DFT results

1. Ti2TaZrSi4 [Pmmm, orthorhombic], at 2 GPa: PBEsol calculated band gap 0.00 eV
2. phosphorus(III) oxide (P2O3) [Fd-3m, cubic]: r²SCAN+D3(BJ) Hill shear modulus 5.61 GPa, Young's modulus (Voigt–Reuss–Hill average) 14.00 GPa, c11 14.08 GPa, c12 6.83 GPa, c44 7.52 GPa